gaseous OEt, name: ethoxyl radical by ωB97X-D3(BJ) (remark: a structure keeps a stray imaginary mode) -> shortest C–H bond length 1.092 Å, longest C–H bond distance 1.107 Å, r(C-C) 1.522 Å, bond distance d(C–O) 1.368 Å
gaseous CH2NMe2, name: dimethylaminomethyl radical by ωB97X-D3(BJ) -> shortest C–H bond length 1.083 Å, longest C–H bond distance 1.100 Å, shortest C–N bond length 1.380 Å, longest C–N bond distance 1.448 Å
gaseous C2H5I, name: iodoethane by ωB97X-D3(BJ) -> shortest C–H bond length 1.088 Å, longest C–H bond distance 1.095 Å, r(C-C) 1.516 Å, bond distance d(C–I) 2.135 Å
gaseous C3H6, name: propene by ωB97X-D3(BJ) -> shortest C–H bond length 1.085 Å, longest C–H bond distance 1.094 Å, minimum bond length d_min(C–C) 1.326 Å, maximum C-C bond length 1.500 Å
gaseous MeSH⁺, doublet, cation of: methanethiol by ωB97X-D3(BJ) -> shortest C–H bond length 1.089 Å, longest C–H bond distance 1.097 Å, R_C–S 1.768 Å, bond distance d(S–H) 1.353 Å
gaseous CH2=NH⁺, doublet, cation of: methanimine by ωB97X-D3(BJ) -> shortest C–H bond length 1.100 Å, longest C–H bond distance 1.105 Å, R_C–N 1.227 Å, bond distance d(N–H) 1.021 Å
gaseous MeCN⁺, doublet, cation of: acetonitrile by ωB97X-D3(BJ) -> shortest C–H bond length 1.096 Å, longest C–H bond distance 1.123 Å, r(C-C) 1.405 Å, bond distance d(C–N) 1.205 Å
gaseous (CH2SiH2)2, name: 1,3-disilacyclobutane by ωB97X-D3(BJ) -> shortest C–H bond length 1.088 Å, longest C–H bond distance 1.093 Å, bond distance d(C–Si) 1.892 Å, bond distance d(Si–H) 1.486 Å
gaseous iPrNH2⁺, doublet, cation of: isopropylamine by ωB97X-D3(BJ) -> shortest C–H bond length 1.098 Å, longest C–H bond distance 1.131 Å, bond length d_C–C 1.530 Å, bond distance d(C–N) 1.420 Å, bond distance d(N–H) 1.021 Å
gaseous HiPr-amd, name: N,N'-diisopropylacetamidine by ωB97X-D3(BJ) -> shortest C–H bond length 1.099 Å, longest C–H bond distance 1.107 Å, minimum bond length d_min(C–C) 1.518 Å, maximum C-C bond length 1.531 Å, shortest C–N bond length 1.275 Å, longest C–N bond distance 1.458 Å
gaseous tBuCOOH⁺, doublet, cation of: pivalic acid by ωB97X-D3(BJ) -> shortest C–H bond length 1.098 Å, longest C–H bond distance 1.105 Å, minimum bond length d_min(C–C) 1.519 Å, maximum C-C bond length 1.661 Å, shortest C–O bond length 1.198 Å, longest C–O bond distance 1.295 Å
gaseous CH2C≡CH, name: propargyl radical by ωB97X-D3(BJ) -> shortest C–H bond length 1.065 Å, longest C–H bond distance 1.083 Å, minimum bond length d_min(C–C) 1.218 Å, maximum C-C bond length 1.373 Å
gaseous NMe2, name: dimethylaminyl radical by ωB97X-D3(BJ) -> shortest C–H bond length 1.091 Å, longest C–H bond distance 1.101 Å, bond distance d(C–N) 1.437 Å